r2SCAN meta-GGA run on Fe (Fm-3m), (111) surface, 7.9 Å film (remark: doubtful) finished: surface energy σ = 2.4 J/m^2; vs expt.: Fe (phase not stated): mean surface energy 2.1 J/m² (generally measured just below melting point)